Calculated properties

1. Cu3Au2Ge in Cmmm, No. 65: r2SCAN unscreened Drude plasma frequency ħω_p 5.99 eV, smallest eigenvalue of the unscreened plasma frequency tensor 5.18 eV, lowest plasmon frequency 12.09 eV, localised surface plasmon Q factor (−ε1/ε2) for 633 nm light 0.82, solar absorptivity of the opaque material 25 %, T_lum (film thickness 10 nm) 27 %
2. Ca2Rh2Zn15 in R-3m, No. 166: r2SCAN unscreened Drude plasma frequency ħω_p 3.90 eV, smallest eigenvalue of the unscreened plasma frequency tensor 3.61 eV, lowest plasmon frequency 11.95 eV, localised surface plasmon Q factor (−ε1/ε2) for 633 nm light 0.66, solar absorptivity of the opaque material 29 %, T_lum (film thickness 10 nm) 23 %
3. CoN2Se2 in C2/m, No. 12: r²SCAN+rVV10 unscreened Drude plasma frequency ħω_p 2.02 eV, smallest eigenvalue of the unscreened plasma frequency tensor 0.14 eV, lowest plasmon frequency 0.68 eV, spectral width of the transmission window above the plasmon 0.00 eV, solar absorptivity of the opaque material 64 %, T_lum (film thickness 10 nm) 37 %
4. PdSn4 in P4/nbm, No. 125: r2SCAN unscreened Drude plasma frequency ħω_p 5.43 eV, lowest plasmon frequency 13.30 eV, localised surface plasmon Q factor (−ε1/ε2) for 633 nm light 0.84, solar absorptivity of the opaque material 25 %, T_lum (film thickness 10 nm) 16 %, spectral width of the hyperbolic regime 0.00 eV